amorphous mixed oxide of indium, gallium and zinc in the atomic proportions 3:2:1, H atom (neighbours In at 1.75 Å (which has 4 O); nearest O at 2.40 and 2.60 Å) at interstitial H (charge -1; as H on metal; nearest metals In at 1.8 Å, Ga at 2.5 Å, Zn at 2.7 Å, In at 3.0 Å and Ga at 3.1 Å) by HSE06 on r²SCAN geometries (remark: such values missed their lab check, which had only other elements; a learned potential made the glass; usually not the lowest form at this charge) → ²H quadrupole coupling C_Q (eQV_zz/h) 0.054 MHz, EFG tensor asymmetry 0.10
non-crystalline In-Zn oxide of metal composition In:Zn = 1:3, H atom (neighbours In at 1.73 Å (which has 5 O), Zn at 1.73 Å (3 O); nearest O at 2.23 and 2.53 Å) at an O vacancy with one H 3.4 Å away (charge -1; as H on metal; the missing O was bonded to 3 In and 1 Zn; the metals nearest to the vacant site are In at 1.7 Å, Zn at 2.0 Å, Zn at 2.2 Å, Zn at 2.7 Å and Zn at 3.0 Å) by HSE06 on r²SCAN geometries (remark: such values missed their lab check, which had only other elements; a learned potential made the glass; it may ionize in a larger cell; metals trap two of the electrons, and in HSE06 such forms are almost never as stable as charge +1) → ²H quadrupole coupling C_Q (eQV_zz/h) 0.084 MHz, EFG tensor asymmetry 0.20
amorphous mixed oxide of indium, gallium and zinc in the atomic proportions 1:3:2, H atom (of a hydroxyl; nearest O at 0.971 and 2.06 Å; its O has Ga at 1.88 Å (which has 5 O), Zn at 2.10 Å (5 O)) at an O vacancy holding two H (charge +2; as one H on metal and a hydroxyl; the missing O was bonded to 1 Ga and 3 Zn; nearest metals Zn at 1.8 Å, Zn at 1.9 Å, Ga at 2.2 Å, Zn at 2.9 Å and Ga at 3.3 Å) by LAK on r²SCAN geometries (remark: such values missed their lab check, which had only other elements; a learned potential made the glass) → ²H quadrupole coupling C_Q (eQV_zz/h) 0.277 MHz, EFG tensor asymmetry 0.08
amorphous Ga-Zn oxide (Ga:Zn = 5:1), H atom (neighbours Ga at 1.55 Å (which has 3 O); nearest O at 2.48 and 2.59 Å) at an O vacancy holding one H (charge +1; as H on metal; the missing O was bonded to 3 Ga; nearest metals Ga at 1.6 Å, Ga at 2.0 Å, Ga at 3.0 Å, Ga at 3.1 Å and Zn at 3.3 Å) by HSE06 on r²SCAN geometries (remark: such values missed their lab check, which had only other elements; a learned potential made the glass; includes a lasting rearrangement of the glass) → ²H quadrupole coupling C_Q (eQV_zz/h) 0.075 MHz, EFG tensor asymmetry 0.18
amorphous In-Ga-Zn oxide (In:Ga:Zn = 1:2:1), H atom (of a hydroxyl; nearest O at 0.984 and 1.85 Å; its O has Ga at 1.89 Å (which has 4 O), Ga at 1.97 Å (5 O)) at interstitial H (charge +1; as a hydroxyl; nearest metals Ga at 2.3 Å, Ga at 2.4 Å, In at 2.8 Å, Ga at 2.9 Å and In at 3.0 Å) by r2SCAN (remark: such values missed their lab check, which had only other elements; a learned potential made the glass; includes a lasting rearrangement of the glass) → ²H quadrupole coupling C_Q (eQV_zz/h) 0.236 MHz, EFG tensor asymmetry 0.16
non-crystalline Ga-Zn oxide of metal composition Ga:Zn = 1:1, H atom (of a hydroxyl; nearest O at 0.974 and 2.02 Å; its O has Ga at 1.92 Å (which has 4 O), Ga at 1.95 Å (4 O)) at an O vacancy holding two H (charge +2; as one H on metal and a hydroxyl; the missing O was bonded to 2 Ga and 1 Zn; nearest metals Ga at 1.9 Å, Ga at 1.9 Å, Ga at 3.5 Å, Zn at 3.8 Å and Ga at 3.8 Å) by LAK on r²SCAN geometries (remark: such values missed their lab check, which had only other elements; a learned potential made the glass; includes a lasting rearrangement of the glass) → ²H quadrupole coupling C_Q (eQV_zz/h) 0.265 MHz, EFG tensor asymmetry 0.10
amorphous Ga-Zn oxide (Ga:Zn = 2:1), H atom (of a hydroxyl; nearest O at 0.979 and 1.99 Å; its O has Ga at 1.89 Å (which has 4 O), Ga at 2.14 Å (5 O)) at interstitial H (charge +1; as a hydroxyl; nearest metals Ga at 2.3 Å, Ga at 2.6 Å, Ga at 2.7 Å, Ga at 3.1 Å and Ga at 3.3 Å) by LAK on r²SCAN geometries (remark: such values missed their lab check, which had only other elements; a learned potential made the glass; includes a lasting rearrangement of the glass) → ²H quadrupole coupling C_Q (eQV_zz/h) 0.256 MHz, EFG tensor asymmetry 0.09
amorphous mixed oxide of indium, gallium and zinc in the atomic proportions 2:3:1, H atom (neighbours Ga at 1.62 Å (which has 4 O), In at 2.27 Å (5 O); nearest O at 2.55 and 2.62 Å) at an O vacancy holding one H (charge -1; as H on metal; the missing O was bonded to 2 In and 2 Ga; nearest metals Ga at 1.8 Å, In at 2.4 Å, Ga at 2.5 Å, In at 3.1 Å and In at 3.3 Å) by LAK on r²SCAN geometries (remark: such values missed their lab check, which had only other elements; a learned potential made the glass; it may ionize in a larger cell; metals trap two of the electrons, and in HSE06 such forms are almost never as stable as charge +1) → ²H quadrupole coupling C_Q (eQV_zz/h) 0.066 MHz, EFG tensor asymmetry 0.16
amorphous mixed oxide of indium, gallium and zinc in the atomic proportions 1:4:1, H atom (neighbours Ga at 1.70 Å (which has 4 O), Zn at 1.84 Å (3 O); nearest O at 2.56 and 2.72 Å) at an O vacancy holding one H (charge +1; as H on metal; the missing O was bonded to 1 In, 1 Ga and 1 Zn; nearest metals Ga at 2.1 Å, Zn at 2.1 Å, In at 2.7 Å, Ga at 2.7 Å and Zn at 3.1 Å) by HSE06 on r²SCAN geometries (remark: such values missed their lab check, which had only other elements; a learned potential made the glass) → ²H quadrupole coupling C_Q (eQV_zz/h) 0.070 MHz, EFG tensor asymmetry 0.07
amorphous In-Zn oxide (In:Zn = 1:5), H atom (neighbours Zn at 1.76 Å (which has 3 O), Zn at 1.78 Å (3 O), Zn at 1.88 Å (3 O); nearest O at 2.70 and 2.79 Å) at an O vacancy holding one H (charge -1; as H on metal; the missing O was bonded to 4 Zn; nearest metals Zn at 1.9 Å, Zn at 1.9 Å, Zn at 2.0 Å, Zn at 2.5 Å and In at 3.0 Å) by r2SCAN (remark: such values missed their lab check, which had only other elements; a learned potential made the glass; it may ionize in a larger cell; metals trap two of the electrons, and in HSE06 such forms are almost never as stable as charge +1) → ²H quadrupole coupling C_Q (eQV_zz/h) 0.038 MHz, EFG tensor asymmetry 0.80
amorphous mixed oxide of indium, gallium and zinc in the atomic proportions 2:1:3, H atom (of a hydroxyl; nearest O at 0.967 and 2.35 Å; its O has In at 2.20 Å (which has 6 O), In at 2.20 Å (5 O), In at 2.48 Å (4 O)) at interstitial H (charge -1; as a hydroxyl; nearest metals In at 2.5 Å, In at 2.5 Å, Zn at 2.9 Å, In at 2.9 Å and Zn at 3.0 Å) by LAK on r²SCAN geometries (remark: such values missed their lab check, which had only other elements; a learned potential made the glass; metals trap two of the electrons, and in HSE06 such forms are almost never as stable as charge +1; includes a lasting rearrangement of the glass) → ²H quadrupole coupling C_Q (eQV_zz/h) 0.302 MHz, EFG tensor asymmetry 0.05
a-InGaZnO$_{4}$ (cooling rate 3 K/ps), H atom (of a hydroxyl; nearest O at 0.968 and 2.22 Å; its O has Zn at 2.08 Å (which has 3 O), In at 2.15 Å (6 O), In at 2.43 Å (6 O)) at interstitial H (charge -1; as a hydroxyl; nearest metals Zn at 2.5 Å, In at 2.6 Å, In at 2.7 Å, In at 2.7 Å and In at 2.7 Å) by r2SCAN (remark: such values missed their lab check, which had only other elements; a learned potential made the glass; metals trap two of the electrons, and in HSE06 such forms are almost never as stable as charge +1; includes a lasting rearrangement of the glass) → ²H quadrupole coupling C_Q (eQV_zz/h) 0.290 MHz, EFG tensor asymmetry 0.03